Simulation summary

Within r²SCANh, triclinic Cu3ZnV4O14 (copper zinc vanadium oxide) (P1, No. 1) is found to have a ΔHf of -2.0 eV/atom. B2 MgRh was studied in DFT-r2SCAN, where its ΔHf equals -0.5 eV/atom. orthorhombic palladium disulfide was studied in r²SCAN+rVV10, where its ΔHf equals -0.3 eV/atom. Measurements on PdS2 (Pbca) find a formation enthalpy of -18.7 kcal/mol (298 K). tetragonal Ga4SnSb2Te (I-42m, No. 121) was studied in DFT-r2SCAN, where its ΔHf equals -0.2 eV/atom.